With HSE06 on r2SCAN+rVV10 geometries, we obtain for polar orthorhombic (Pca21) ZrO₂ with Ga on 12.5% of the cation sites and compensating vacancies on 3.12% of the O sites (epitaxial constraint: polar phase (111), biaxial strain 0%, orientation of lowest energy for this phase, 1 SQS, Zr₂₈Ga₄O₆₂) (remark: not checked against measurements; the polar phase is strongly distorted; the best-oriented polar phase is strongly distorted) an energy relative to the polar Pca21 film of -2.0 meV per formula unit.